At the PBEsol level, Co₆IrNb (P4/mmm, tetragonal) shows a density of states within about 0.2 eV of the Fermi level of 1.405 states/eV per atom, a spin polarisation near the Fermi level of 10.10 %, a largest spin moment on one atom of 1.005 μB and an orbital moment of the most magnetic element of 0.046 μB. At the TASK level, Fe7Ge (I4/mmm) shows a density of states within about 0.2 eV of the Fermi level of 0.499 states/eV per atom, a spin polarisation near the Fermi level of -42.65 % and a largest spin moment on one atom of 2.814 μB. According to r²SCAN, AlCu₂Nb (P4/mmm, tetragonal) (remark: doubtful) has a density of states within about 0.2 eV of the Fermi level of 0.510 states/eV per atom and a mean Fermi velocity of 5.727 10⁵ m/s. At the r2SCAN+rVV10 level, RuI₃ (P-31m, trigonal) shows a density of states within about 0.2 eV of the Fermi level of 0.792 states/eV per atom, a spin polarisation near the Fermi level of -72.74 %, a shear modulus (Hill average) of 9.56 GPa, a Young's modulus (Hill average) of 24.25 GPa, an elastic constant C11 of 53.08 GPa and an elastic constant C12 of 14.76 GPa. According to r2SCAN-L, Al₂Ni₃PdZr₂ (P3m1, trigonal) (remark: doubtful: the average over energy may be far from the value at the Fermi level itself, and can even change the other way) has a density of states within about 0.2 eV of the Fermi level of 0.668 states/eV per atom. According to PBEsol, Cd₃Ru₂Y (P6/mmm, hexagonal) (at a pressure of 5 GPa) has a density of states within about 0.2 eV of the Fermi level of 0.942 states/eV per atom. According to optB88-vdW, Au5Cu3 (P4/mmm) has a density of states within about 0.2 eV of the Fermi level of 0.288 states/eV per atom. At the LDA level, Ru2CoAgAl6 (Amm2) shows a density of states within about 0.2 eV of the Fermi level of 0.364 states/eV per atom. At the HSE06 level, CsCl-type AlIr (ε_[001] = +0.75%, uniaxial) (remark: doubtful: the average over energy may be far from the value at the Fermi level itself, and can even change the other way) shows a density of states within about 0.2 eV of the Fermi level of 0.155 states/eV per atom. According to LDA, NiNb (Pm-3m) has a density of states within about 0.2 eV of the Fermi level of 1.369 states/eV per atom and a mean Fermi velocity of 3.589 10⁵ m/s. At the optB88-vdW level, Y4Rh3Pt (P4/mmm) shows a density of states within about 0.2 eV of the Fermi level of 0.520 states/eV per atom. At the PBEsol level, PdZrSc₂ (P4/mmm, tetragonal) shows a density of states within about 0.2 eV of the Fermi level of 1.112 states/eV per atom, a mean Fermi velocity of 3.018 10⁵ m/s, a shear modulus (Hill average) of 42.92 GPa, a Young's modulus (Hill average) of 111.4 GPa, an elastic constant C11 of 157.9 GPa and an elastic constant C12 of 62.73 GPa.